{"formula": "AgSe", "sg": "I4/m, no. 87", "case": "-1.2% uniaxial strain along [001]", "xc": "r2SCAN", "theoretical band gap [eV]": 0.0}